{"compound": "Cs₂BeSiO₄", "space_group": "C2, #5", "method": "hybrid DFT (HSE06)", "bulk modulus in HSE06 [GPa]": 36, "shear modulus in HSE06 [GPa]": 14, "Young's modulus in HSE06 [GPa]": 38}
{"compound": "NaBeAs (sodium beryllium arsenide)", "space_group": "P6₃/mmc, #194", "method": "hybrid DFT (HSE06)", "bulk modulus in HSE06 [GPa]": 48, "shear modulus in HSE06 [GPa]": 36, "Young's modulus in HSE06 [GPa]": 87}
{"compound": "BaAg₂O₄ (barium silver oxide)", "space_group": "Cmmm, #65", "method": "hybrid DFT (HSE06)", "bulk modulus in HSE06 [GPa]": 59, "shear modulus in HSE06 [GPa]": 24, "Young's modulus in HSE06 [GPa]": 63}
{"compound": "Tl3SbSe3", "space_group": "P213", "method": "hybrid DFT (HSE06)", "bulk modulus in HSE06 [GPa]": 14, "shear modulus in HSE06 [GPa]": 7, "Young's modulus in HSE06 [GPa]": 17}
{"compound": "CdPtF6", "space_group": "R-3", "method": "hybrid DFT (HSE06)", "remark": "relaxed again to an a axis 6% longer than its try's", "bulk modulus in HSE06 [GPa]": 19, "shear modulus in HSE06 [GPa]": 15, "Young's modulus in HSE06 [GPa]": 36}
{"compound": "CuGaSiSe₄", "space_group": "I4̄, #82", "method": "hybrid DFT (HSE06)", "bulk modulus in HSE06 [GPa]": 41, "shear modulus in HSE06 [GPa]": 26, "Young's modulus in HSE06 [GPa]": 64}
{"compound": "CdSb (cadmium antimonide)", "space_group": "Pbca, #61", "method": "hybrid DFT (HSE06)", "bulk modulus in HSE06 [GPa]": 45, "shear modulus in HSE06 [GPa]": 23, "Young's modulus in HSE06 [GPa]": 58}